| Compound | System | Functional | Remark | Gibbs free energy change for the reaction at 25 °C [kJ mol⁻¹] | Reaction energy (electronic, no ZPE or thermal corrections) [kJ mol⁻¹] |
|---|---|---|---|---|---|
| reaction of CH₃C(O)OOH with SiH(OH)(AsH₂)(SiH₃) in water to give CH₃COOH and Si(OH)₂(AsH₂)(SiH₃) | undissociated molecules at 1 mol/L in pure water, no explicit solvent | ωB97M-V/SMD//B3LYP-D4 | checked against only a few measurements | -439.5 | -447.8 |